First-principles data

ordered CoPSe<sub>0.5</sub>S<sub>0.5</sub> (P2<sub>1</sub>, no. 4) by DFT-PBEsol => E<sub>form</sub> -0.61 eV/atom
Se4I4BrCl3 (P1) by r2SCAN+D3(BJ) => E<sub>form</sub> -0.29 eV/atom
AuCuZnAl (F-43m, no. 216) by DFT-PBEsol => E<sub>form</sub> -0.22 eV/atom
Mg<sub>2</sub>ZnO<sub>3</sub> (Immm, no. 71) by SevenNet-l3i5 (machine-learned potential) => E<sub>form</sub> -1.86 eV/atom
SrHg<sub>2</sub>Ga<sub>2</sub> (I4/mmm, no. 139) by DFT-HSE06 => E<sub>form</sub> -0.35 eV/atom
BaAuIn<sub>2</sub>Si (I4mm, no. 107) by DFT-r2SCAN => E<sub>form</sub> -0.54 eV/atom
CdHgSe2 (I-42d) by WC (remark: doubtful: it includes the strain energy of another functional's geometry) => E<sub>form</sub> -0.39 eV/atom
ordered In<sub>0.2</sub>Ga<sub>0.4</sub>Al<sub>0.4</sub>N (Imm2, no. 44) by PET-MAD-S 1.6 (machine-learned potential) => E<sub>form</sub> -0.91 eV/atom
CdSnZn<sub>2</sub>Te<sub>4</sub> (I-4, no. 82) by PET-OMat-S (machine-learned potential) => E<sub>form</sub> -0.34 eV/atom
MgSiP<sub>2</sub> (Cm, no. 8) by TPSS (remark: doubtful: it includes the strain energy of another functional's geometry) => E<sub>form</sub> -0.41 eV/atom
ordered Cd<sub>0.25</sub>Zn<sub>0.75</sub>S (P-4m2, no. 115) by DFT-PBEsol => E<sub>form</sub> -0.77 eV/atom
ZrAuCuZn (F-43m, no. 216) by PET-OMat-S (machine-learned potential) => E<sub>form</sub> -0.36 eV/atom
Ni10SnGe (C2/m) by DFT-r2SCAN => E<sub>form</sub> -0.07 eV/atom
wurtz-stannite AgCd2GaSe4 (Pmn21) by DFT-HSE06 => E<sub>form</sub> -0.67 eV/atom
SrTiNb2O8 (C2/m) by mBEEF => E<sub>form</sub> -3.15 eV/atom
SrAl<sub>2</sub>S<sub>4</sub> (I422, no. 97) by RPA@r2SCAN => E<sub>form</sub> -1.82 eV/atom